According to GGA-PBE, Li2NiZrO4 (space group P4/mmm) has a largest atomic moment of 1.27 μB, a magnetisation of 0.00 T and a lead of parallel spins over the best other order of -231 meV per magnetic atom.
At the r²SCAN level, orthorhombic Ca2 O4 V1 (space group Cmce, orthorhombic) (remark: the magnetic order is undecided) shows a largest atomic moment of 0.77 μB, a magnetisation of 0.14 T, a size of the spin polarisation at Fermi level of 100 % and a lead of parallel spins over the best other order of 0.0 meV per magnetic atom.